Computed values

| compound | system | theory | remark | ionization energy [eV] |
|---|---|---|---|---|
| ordered PbS0.5Se0.5 | isolated sheet | PBEsol | doubtful | 4.41 |
| ZrSeS | isolated sheet, on the lattice of SnSeS | PBE | - | 6.04 |
| GeBiSbTe4 | isolated sheet, +1.2% biaxial strain in its plane | HSE06 | doubtful | 5.62 |
| InGaTe2 | sheet | HSE06@PBE | doubtful | 5.63 |
| ordered GeS0.5Se0.5 | isolated sheet | PBEsol | - | 4.38 |
| ordered Sn0.5Ge0.5Sb2S4 | isolated sheet | PBEsol | doubtful | 6.23 |
| hafnium(IV) oxide (HfO2) | isolated sheet | HSEsol | - | 9.10 |
| germanium(II) sulfide (GeS) | isolated sheet | PBEsol | doubtful: it relaxed to a cell whose proportions differ from the given one's by over 8% | 4.55 |
| manganese thiophosphate (MnPS3) | isolated sheet, +1.5% biaxial strain in its plane | r²SCAN | - | 5.82 |
| InGaS2 | sheet | HSEsol | doubtful | 6.82 |
| Cu2WS2Se2 | isolated sheet, +0.8% biaxial strain in its plane | HSEsol | doubtful: the step to a band edge, which was taken from another method's bands, may not hold here | 6.34 |
| MgZnAsCl | isolated sheet, +1% biaxial strain in its plane | HSE06 | doubtful | 5.19 |
| MoO3 | sheet, +0.5% biaxial strain in its plane | PBEsol | - | 8.52 |
| HfSTe | isolated sheet | HSE06@PBE | doubtful | 5.56 |
| gallium monotelluride (GaTe) | isolated sheet | PBEsol | - | 5.34 |
| MnBiSbSe4 | isolated sheet | LAK | doubtful | 5.08 |